Simulation summary

Calculations on interstitial H in BN (F-43m) (net spin 1 μB at charge 0 and 0 μB at charge -1, in a metastable form at charge 0) with HSE06 hybrid DFT (remark: such values missed their lab check) yield a spectral width of the emission at T = 0 K (e⁻ capture, initial q = 0) of 0.54 eV and a luminescence band width at 0 K for capture of a hole by the defect with charge -1 of 0.82 eV.
With HSE06 hybrid DFT, we obtain for an interstitial F atom paired with a substitutional Mg impurity at the Si site in 4H-SiC (Si_h site, net magnetic moment 1 μB when the charge is -2 and 0 μB when it is -3) (remark: one charge is never the lowest (negative U); the pair isn't bound at some charges; such values missed their lab check) a luminescence band width at 0 K for capture of a hole by the defect with charge -3 of 0.40 eV.
With DD-r²SCAN, we obtain for a substitutional vanadium impurity at the Y site in bixbyite Y₂O₃ (Y site, CN = 6 (O), d_avg = 2.28 Å, M = 2 μB (q = 0), 3 μB (q = -1)) (remark: such values missed their lab check) a spectral width of the emission at T = 0 K (e⁻ capture, initial q = 0) of 0.65 eV.